Computed values

Task: estimate the hybrid DFT (HSE06) result for the Mn_La defect in hexagonal La2O3 (net magnetization 3 μB (q = +1), 4 μB (q = 0), metastable geometry for q = +1) (remark: one charge is never the lowest (negative U); may be a broken-symmetry spin state; such values missed their lab check).
Answer: effective phonon energy (charge +1, along the +1/0 configuration coordinate) 21 meV, relaxation energy (charge 0, from the geometry of charge +1) 1.13 eV, Huang Rhys factor (charge 0, from the geometry of charge +1) 40, effective phonon energy (charge 0, along the +1/0 configuration coordinate) 24 meV and emission width at 0 K (electron capture at charge +1) 0.46 eV

Q: What does DFT (r2SCAN) give for the Y_Hf defect in orthorhombic HfO2 (space group No. 29) (spin-polarized, total moment 2 μB at charge state +1 and 1 μB at charge state 0) (remark: the same atoms are lower as another defect; one charge would lose its carrier to a band; such values missed their lab check)?
A: The effective phonon energy (charge +1, along the +1/0 configuration coordinate) is 20 meV, the relaxation energy (charge 0, from the geometry of charge +1) is 0.78 eV, the Huang Rhys factor (charge 0, from the geometry of charge +1) is 20, the effective phonon energy (charge 0, along the +1/0 configuration coordinate) is 29 meV and the emission width at 0 K (electron capture at charge +1) is 0.42 eV.

Task: estimate the DFT (r2SCAN) result for the Si_Ga–V_N complex in GaN (net magnetization 1 μB (q = +3), 0 μB (q = +2), metastable geometry for q = +3) (remark: one charge is never the lowest (negative U); the pair isn't bound at some charges; one charge would lose its carrier to a band; such values missed their lab check).
Answer: effective phonon energy (charge +3, along the +3/+2 configuration coordinate) 24 meV, relaxation energy (charge +2, from the geometry of charge +3) 0.85 eV, Huang Rhys factor (charge +2, from the geometry of charge +3) 27, effective phonon energy (charge +2, along the +3/+2 configuration coordinate) 28 meV and emission width at 0 K (electron capture at charge +3) 0.42 eV

Task: estimate the DFT (r2SCAN) result for the Sn_Si–V_O complex in quartz (SiO2) (space group No. 154) (spin-polarized, total moment 1 μB at charge state +1 and 0 μB at charge state 0) (remark: one charge is never the lowest (negative U); one vibration describes it poorly; such values missed their lab check).
Answer: effective phonon energy (charge +1, along the +1/0 configuration coordinate) 53 meV, Huang Rhys factor (charge 0, from the geometry of charge +1) 52, effective phonon energy (charge 0, along the +1/0 configuration coordinate) 40 meV and emission width at 0 K (electron capture at charge +1) 0.48 eV